DFT-PBEsol run on PtZn2Al [P63/mmc], neutral Al vacancy, 32-atom cell finished: electronic density of states near the Fermi level (within about 0.4 eV) = 0.268 states/eV per atom
DFT-HSE06 run on Ir₂RhW [Amm2], neutral missing Ir atom (site 3 of 3), 32-site supercell finished: electronic density of states near the Fermi level (within about 0.4 eV) = 0.460 states/eV per atom